DFT results

BLYP+D3 gives Si incorporated on the Ga sublattice (site 2 of 4) in orthorhombic InGa4AlP6 (Pmm2, No. 25) (1 in 8) a computed largest E_g near the Fermi energy of 1.254 eV and a computed E_gap (HOMO-LUMO) of 0.000 eV. HSE06 gives a neutral Ga-site vacancy (site 4 of 4) in monoclinic InGa4Al3N8 (Pm, No. 6) (64-atom cell) a computed largest E_g near the Fermi energy of 1.458 eV, a computed E_gap (HOMO-LUMO) of 1.458 eV, a total spin magnetic moment of the cell of 3 μ_B and a max. atomic spin moment m_s of 0.684 μ_B.